Computed values

Crystal & Space group & Theory & Remark & Formation energy [eV/atom] \\
\hline
NbW3S4Se4 & No. 156 & SCAN & doubtful: it includes the strain energy of another functional's geometry & -0.74 \\
ordered InTe0.5S0.5 & No. 31 & DFT-PBEsol & - & -0.37 \\
In3AlGaN2As3 & No. 8 & DFT-PBEsol & doubtful: it includes the strain energy of another functional's geometry & -0.17 \\
Li3Ga2AlO6 & No. 12 & WC & - & -2.35 \\